Calculated properties

r²SCAN + SOC gives positive charge carriers (holes) in Ag2CdSiTe3Se (Cm) (remark: The undoped crystal's own electrons and holes change the coefficient by 10 μV/K or more up to 10¹⁸ per cm³ at 600 K and up to 10¹⁹ at 900 K, and the second set's often at heavier doping and lower temperature too. Those values hang on the gap, and on giving electrons and holes the same relaxation time. r2SCAN usually makes a gap too narrow. HSE06 gives these bands a gap of 1.01 eV) an absolute Seebeck coefficient S(T = 900 K) at doping level N = 1e+18 cm⁻³ of 24 μV/K, an absolute Seebeck coefficient S(T = 900 K) at doping level N = 1e+19 cm⁻³ of 460 μV/K, an absolute Seebeck coefficient S(T = 900 K) at doping level N = 1e+20 cm⁻³ of 296 μV/K and an absolute Seebeck coefficient S(T = 900 K) at doping level N = 1e+21 cm⁻³ of 129 μV/K.